DFT results

Within HSE06+D3(BJ), In2AlGaAs3Sb (Pmm2, No. 25) (remark: doubtful: it includes the strain energy of another functional's geometry) is found to have a mixing enthalpy with respect to Pmm2 In2Ga2As3Sb and Pmm2 In2Al2As3Sb of -8.564 meV atom⁻¹.